Cs2NiRh2Se4 [Fmmm, #69] by HSE -> calculated band gap 1.5 eV
La2MgRh3Ge4 [P-4m2, #115] by r²SCAN -> calculated band gap 0.0 eV
V4Mo5Cr [P4/mmm, #123] by r²SCAN -> calculated band gap 0.0 eV
NiCr3P6Te2O24 [P1, #1] by HSE -> calculated band gap 2.2 eV
Sr(BrO3)2·H2O [C2/c, #15] by HSE -> calculated band gap 5.9 eV
MnB2O4 [C2/c, #15] by HSE -> calculated band gap 5.9 eV
Co2IrO6 [P42/mnm, #136] by HSE -> calculated band gap 1.1 eV
Hf5Co2Ir [I4/mcm] by r²SCAN -> calculated band gap 0.0 eV
Nb2PdAl3 [P63/mmc] by r²SCAN -> calculated band gap 0.0 eV
Rb3Ag3P2 [R-3m, #166] by HSE -> calculated band gap 2.0 eV
C5H6AgNO3 [P21/c, #14] by r²SCAN+rVV10 -> calculated band gap 3.6 eV
Cs2CrCl5 [P4/mmm] by HSE -> calculated band gap 3.1 eV